Simulation summary

At the PBEsol level, chromium replacing carbon (CrC) in 4H-carborundum (4H polytype, quasi-cubic C site, neutral charge state with 2 unpaired electrons, Cr relaxed off-site into an interstitial–vacancy-like pair) (remark: from a small supercell, whose images affect the defect strongly) shows an on-site force constant of Cr along the softest direction of 10.5 eV/Å², an on-site force constant of Cr along the intermediate principal axis of 27.1 eV/Å² and a maximum principal value of the onsite force-constant tensor Φ_ii of the chromium atom of 27.3 eV/Å².